Calculated properties

Pb3SeTe2 (Immm), (001)-plane biaxial strain: -1%
functional: BEEF-vdW
average volume per atom: 34.2 Å3/atom

MgNbCuNi (F-43m)
functional: r2SCAN
average volume per atom: 14.3 Å3/atom